First-principles data

MoBr3 (space group C2/m); LC-ωPBE; calculated bandgap energy: 8.8 eV
tetragonal HfTi$_2$Ru (space group P4/mmm); rev-vdW-DF2; E$_f$: -0.4 eV atom⁻¹
tetragonal MgGa$_2$Te$_4$ (space group P-42m); LDA; calculated direct band gap: 0.602 eV
tetragonal ordered Ta$_{0.2}$Nb$_{0.8}$ (space group I4/m); HSE06; compression modulus: 188 GPa
hexagonal Hf$_2$SiC (space group P6$_3$/mmc); BEEF-vdW (remark: without LO-TO splitting); maximum zone-center phonon frequency (no LO-TO splitting): 576 1/cm
rhombohedral Sr$_2$HgI$_4$ (space group R-3m); optB86b-vdW; mean atomic volume: 45 A^3/atom
tetragonal CaGeN (space group P4/nmm), +2% strain applied along the [001] axis; HSE06; lowest optical phonon frequency at Γ (imaginary shown as negative): 129.0 1/cm
monoclinic RbTlIn$_2$Cl$_4$ (space group P2/m); SCAN; calculated bandgap energy: 2.5 eV